Calculated properties

| Formula | Space group | Functional | Surface energy [J/m²] |
|---|---|---|---|
| Ga2BeSiN4(1 1 0) slab | I-4, no. 82 | GGA-PBEsol | 3.24 |